decomposition of adsorbed SiI₂N(C(CH₃)(NCH₃))(CH₃) to adsorbed N,N'-dimethylacetamidinate and adsorbed SiI₂ over the Co/Si-terminated (110) surface of CoSi₂, Me-amd: N,N'-dimethylacetamidinate / r²SCAN+rVV10//rev-vdW-DF2 (remark: not checked against measurements; an adsorbate has partly split) / reaction energy (each species adsorbed separately) -0.20 eV
hydroxylated hexagonal La2O3(0001), with 10.0 OH per nm², etch step *La + *OH + HCl(g) → *La-Cl + H2O(g) (HCl turning OH into H2O), 1.20 nm² cell / rev-vdW-DF2//r²SCAN+rVV10 (remark: not checked against measurements; the surface has many forms, and lower ones may exist; the surface is metastable, as it has a lower form) / reaction energy (from the separated reactants to the separated products) -1.19 eV / reaction energy (from the separated reactants to the adsorbed products, before desorption) -1.50 eV
non-crystalline As₂Se₃, reaction As-Se + HF → As-F + H-Se of one molecule with one As-Se bond, single typical site: bond length 2.4 Å, As under attack with 3 Se neighbors, departing Se with 2 As neighbors and a bond angle of 106° / PBE0-D3(BJ) on r²SCAN+rVV10 geometries (remark: the same calculation in r2SCAN+rVV10 missed its lab check on reaction energies; a learned potential made the glass) / reaction energy (from the free gas and the empty glass, negative if favourable) 0.52 eV
bare rutile TiO₂(110), reaction AlMe3 → AlMe2* + Me* (dissociative adsorption), A = 1.15 nm² per surface cell / r²SCAN+rVV10 (remark: not checked against measurements; other bonds change too; sensitive to the slab's thickness) / reaction energy (from the separated reactants to the product) -1.84 eV
otherwise clean Ge(001)-2×1 in which the first atom's dimer partner is one Ga atom, reaction H* + H* → H2(g) (recombinative desorption) at neighbouring atoms of two dimers in one row (Ge-H and Ge-H), A = 2.56 nm² per surface cell / RPBE//r²SCAN+rVV10 (remark: not checked against measurements) / reaction energy (to the separated products) 0.66 eV / reaction energy (to the adsorbed products, before desorption) 0.81 eV
CCH₂CCHCHCC(ads) → CCHCHCC(ads) + CH₂C(ads) on Ir(100) / r²SCAN+rVV10//rev-vdW-DF2 (remark: not checked against measurements) / reaction energy (each species adsorbed separately) 0.21 eV
fluorinated (0001)-oriented alpha-phase Al₂O₃, fluorine areal density 15.3×10¹⁴ cm⁻², ligand transfer F* + Al(CH3)3 → CH3* + AlF(CH3)2, which hands CH3 to a top Al atom (originally bonded to 3 O and 3 F; already with 2 CH3 in place of as many F), surface area of 1.37 nm² per cell / r²SCAN+rVV10 (remark: not checked against measurements; a surface atom is also pulled from its site; other bonds change too) / reaction energy (from the separated reactants to the separated products) 1.70 eV / reaction energy (from the separated reactants to the adsorbed products, before desorption) 0.50 eV / desorption energy of the gaseous product 1.21 eV
α-cristobalite SiO2(101) with 4.9 single silanols per nm², reaction O-SiH2(NEt2)* + O3 → O-SiH2(NEtCHMe-OOOH)* (oxidant's insertion; following O-H* + SiH2(NEt2)2 → O-SiH2(NEt2)* + HNEt2; the grafted Si is bonded to one O of the surface), 1.63 nm² cell / RPBE//r²SCAN+rVV10 (remark: not checked against measurements) / reaction energy (from the separated reactants to the product, at the best site found) -1.58 eV